When rock-salt MgO with 8 Be for Mg in 16 formula units (lowest arrangement found, stress-free, space group I41/a) is calculated with r2SCAN+rVV10 (remark: not checked against measurements; the rock-salt cell is probably only metastable; the rock-salt cell is far from its ideal form), the average bond length at the Mg sites is 2.020 Å, the min. Mg bond length is 1.960 Å, the effective coordination number (ECoN) of Mg is 4.7, the largest Mg displacement magnitude u_max from ideal positions is 0.55 Å, the average bond length at the Be sites is 1.653 Å and the min. Be bond length is 1.606 Å.
We ran optB88-vdW on rev-vdW-DF2 geometries on an ordered monolayer of the phosphonic acid C2H7O3P (R-PO(OH)2 → RPO3H* + H*, R = ethyl, H* on a surface anion) on clean rutile SnO2(110) slab (2.33 molecules/nm², 1 per cell) (remark: not checked against measurements; sensitive to the slab's thickness; protons moved, so the layer isn't quite the equation's product) and found that its SAM formation energy per molecule vs the unfunctionalized surface and gas-phase precursor (negative if exothermic) is -4.01 eV.